cubic HfNbO6Pb2 [Fm-3m] was studied in SevenNet-l3i5 (machine-learned potential), where its bulk modulus equals 162 GPa.
Within HISS, orthorhombic Ga2Gd9Zn [Cmmm] is found to have a volume of 29.5 Å³/atom.
Within MVS, orthorhombic In2Os [Fddd] is found to have a calculated band gap of 0.36 eV.
CoMnVS4 [Cm] (spins parallel) was studied in DFT (PBEsol), where its largest spin moment on one atom equals 1.175 μB, its density of states within about 0.4 eV of the Fermi level equals 0.576 states/eV per atom and its spin polarisation near the Fermi level equals -10.04 %.
trigonal Ag3Co6Ru [P3m1] (ε_[1-100] = +2.4%, uniaxial) was studied in DFT (PBEsol), where its lattice constant a equals 2.671 Å, its lattice constant c equals 21.07 Å, its density equals 10.09 g/cm³, its mean distance to the nearest neighbour equals 2.471 Å, its shortest distance from Co to its first shell of neighbours equals 2.365 Å and its longest distance from Co to its first shell of neighbours equals 2.742 Å.
Within DFT (PBEsol), orthorhombic KNaO6Ta2 [Amm2] is found to have a longest distance from K to its first shell of neighbours of 2.836 Å.
Within r2SCAN meta-GGA, tetragonal AlCdRh4TiZn [P4mm] (ε_[001] = +1%, uniaxial) is found to have a volume of 14.4 Å³/atom.
Within r2SCAN meta-GGA, hexagonal CoMnSn2 [P6/mmm] (parallel spin configuration) (remark: doubtful: the cell may not be fully relaxed) is found to have a volume of 18.3 Å³/atom.
Within MACE-MPA-0 (machine-learned potential), Nb8Ni3Pd [C2/m] is found to have a volume of 16.0 Å³/atom.
orthorhombic Ta3N5 (tritantalum pentanitride) [Cmcm] (ε_[100] = -3%, uniaxial) was studied in HSE06@PBE, where its calculated band gap equals 2.59 eV.
Within SCAN+rVV10, RaMgPH [P3m1] is found to have a calculated band gap of 2.36 eV.
Within r2SCAN meta-GGA, orthorhombic Co3InY3 [Cmcm] is found to have a transverse speed of sound in a polycrystal of 2.092 km/s and an elastic Debye temperature of 255.3 K.
Within DFT-LDA, trigonal Pt3Se6TaTe2 [P3m1] is found to have a calculated band gap of 0.00 eV.
trigonal Ir2Ni [P-3m1] was studied in HSE12s, where its calculated band gap equals 0.00 eV.
Within rMS-RPBEl, trigonal GaInLa6Mn2S14 [P3] (↑↓↑↓ spin stacking of (0001) planes) is found to have a largest spin moment on one atom of 4.299 μB.
Within PET-OMat-S (machine-learned potential), tetragonal NiPdSi [P4/nmm] is found to have a shear modulus (Hill average) of 60.93 GPa, a Young's modulus (Hill average) of 164.6 GPa, an elastic constant C11 of 224.0 GPa, an elastic constant C12 of 164.3 GPa, an elastic constant C13 of 141.5 GPa and an elastic constant C33 of 321.6 GPa.